Calculated properties

Task: estimate the PBE0@PBE result for ordered Sb2Se0.5Te2.5 (space group C2/m) (remark: doubtful: the step to a band edge, which was taken from another method's bands, may not hold here).
Answer: calculated minimum vertical band gap 0.209 eV

Task: estimate the PBE+D3(BJ) result for a sheet of 3R-ZrCl2 (space group R3m) (2 layers).
Answer: calculated minimum vertical band gap 1.538 eV

Task: estimate the HSE06@PBE result for a free-standing 2D crystal of ordered GaSe0.5S0.5 (space group P3m1) (3 layers thick).
Answer: calculated minimum vertical band gap 2.349 eV

Task: estimate the HSE06@PBE result for the (11-20) surface of BaSrF4 (space group R-3m) (8.6 Å film).
Answer: calculated minimum vertical band gap 7.461 eV

Q: What does HSE06@PBE give for the O2 Sn1 (0001) surface (space group P3_221) (d_slab = 6.4 Å)?
A: The calculated minimum vertical band gap is 2.916 eV.
When bulk O2 Sn1 (P42/mnm) is measured, the band gap is 3.5 eV (approximate).

Q: What does rev-vdW-DF2 give for alpha-quartz GeO2?
A: The calculated minimum vertical band gap is 3.148 eV.
As measured, it has a band gap of 6.6 eV (hexagonal, quartz type).

Task: estimate the HSE result for the ordered Hf0.5Ti0.5O2 (1 0 0) surface (space group P2_1) (d_slab = 9.9 Å).
Answer: calculated minimum vertical band gap 3.874 eV

Task: estimate the GGA-PBE result for a sheet of InGa2Se2S (space group Cm) (2 layers).
Answer: calculated minimum vertical band gap 1.484 eV

Q: What does r²SCAN give for the (10-10) surface of wurtzite MgTe (space group P63mc) (16.0 Å film)?
A: The calculated minimum vertical band gap is 2.977 eV.
Experiment gives bulk MgTe (β, wurtzite, P63mc) a band gap of 3.49 eV (direct).

Task: estimate the HSE06@PBE result for the ordered Mg0.5Hg0.5S (11-20) surface (space group R3m) (d_slab = 6.1 Å).
Answer: calculated minimum vertical band gap 2.810 eV

Task: estimate the LAK result for SnSi3 (space group P3m1).
Answer: calculated minimum vertical band gap 0.694 eV

Task: estimate the HSE06+D3(BJ) result for AgGaSbCl (space group R3m).
Answer: calculated minimum vertical band gap 1.223 eV